Calculated properties

| formula | system | method | remark | density of electronic states g(E) within roughly 0.4 eV on either side of the Fermi level [states/eV per atom] |
|---|---|---|---|---|
| hafnium zirconium tantalum sulfide HfZrTaS6 | Br_S (next to 1 Hf and 2 Zr) in a sheet, 1 in 18 | hybrid DFT (HSE06) | doubtful: the cells may differ in a second way, such as a distortion that only some of them made, so their differences needn't come from the stated change | 0.211 |